* KBi2SbO6 (R3): HISS theoretical width of the largest electronic gap close to E_F 4.527 eV, theoretical highest occupied to lowest unoccupied eigenvalue gap 4.527 eV
* Sc3Ru2NiSn3 (P-62m), (10-10) face, film thickness 12.8 Å: PBEsol surface energy σ 1.71 J/m²
* InGeO3 (P-31m), (10-10) surface, 9.2 Å film: LDA theoretical VBM–CBM gap 1.09 eV
* LaCo2GeN (Cmcm): PBEsol+DMFT max. long-lived d moment (PM state) 0.445 μ_B, largest unscreened (instantaneous) d-shell local moment 1.541 μ_B, quasiparticle mass enhancement 1.681
* Hf4InGeN2 (P-6m2), neutral nitrogen vacancy defect, 32-atom host supercell, chemical potentials taken from the elemental phases: LDA (remark: doubtful: it includes the strain energy of another functional's geometry) E_form 5.32 eV
* Li2Sb (P31c), substitutional cadmium impurity at the lithium site (13-fold site), sublattice concentration 1/36: r2SCAN+D3(BJ) substitution energy E_sub 0.95 eV
* C-type Y2O3: SOGGA enthalpy of formation -3.62 eV per atom [experimental value: formation enthalpy = -1905 kJ/mol (cubic, 298 K)]
* Tl2ZrBr6 (C2/m), (001) face, film thickness 12.2 Å: HSE06 surface energy σ 0.03 J/m²
* HfTi4Se5Te5 (P3m1), neutral selenium vacancy defect (site 1 of 5), periodic cell with 45 atoms: r2SCAN+D3(BJ) average DOS within approximately ±0.4 eV of the Fermi level 0.492 states/eV per atom
* Ni6Ge2Si (P-62m), (10-10) surface, 16.7 Å film: LDA average DOS within approximately ±0.2 eV of the Fermi level 0.472 states/eV per atom
* ordered Ba0.2Sr0.8O (C2/m), (010) face, film thickness 3.7 Å: PBEsol E_vac − E_VBM 3.23 eV
* CoPd2 (C2/m), (100) face, film thickness 9.7 Å: PET-OMat-S (machine-learned potential) surface energy σ 1.83 J/m²
* HfNiAl (P-62m), (10-10) surface, 17.7 Å film: r2SCAN average DOS within approximately ±0.2 eV of the Fermi level 0.465 states/eV per atom
* α-K3NiO2, neutral hydrogen at an interstitial site, periodic cell with 24 atoms: r2SCAN greatest distance moved by any host atom 0.232 Å
* Ti3Ru (P4/mmm), (110) face, film thickness 6.4 Å: HSE06 work function φ 4.25 eV
* MgZn5S5Se (R3m), P substituting for S (site 4 of 5), 1 in 20: r2SCAN lattice parameter a 3.867 Å, c-axis lattice parameter 57.41 Å, average distance from the dopant site to its 4 nearest neighbors 2.423 Å, lattice volume change on a per-atom basis 0.310 %
* melilite-type Ba2CuGe2O7: MACE-MPA-0 (machine-learned potential) volume per atom 17.0 Å^3/atom
* In5NP3As (R3m), (11-20) surface, 6.1 Å film: r2SCAN avg. NN distance r_NN 2.418 Å, vertical distance between the film's topmost and bottommost nuclei 4.933 Å, minimum interatomic distance 2.079 Å
* CsTl2NbTe4 (I-42m), (001) face, film thickness 13.5 Å: r2SCAN+D3(BJ) E_vac − E_VBM 5.45 eV
* Ir6Zn3Al2Ga (Cmmm): SevenNet-0 (machine-learned potential) transverse wave speed c_T in a polycrystalline solid 1.563 km/s, elastic-constant Debye temperature T_D 218.6 K
* CaMgGa3 (I-4m2), (100) face, film thickness 4.2 Å: HSE06 theoretical VBM–CBM gap 0.00 eV
* PdAl2 (Fm-3m): PBEsol lattice parameter a 5.889 Å
* Fe3S8 (R-3), neutral sulfur vacancy defect (4-fold site), 33-atom supercell, S-rich conditions: PET-OMat-S (machine-learned potential) E_form 2.92 eV
* Ti2Nb3MoSi2 (C2): PBEsol average DOS within approximately ±0.4 eV of the Fermi level 1.111 states/eV per atom, mixing enthalpy with respect to P-4m2 Nb5MoSi2 and P-4m2 Ti5MoSi2 9.797 meV atom⁻¹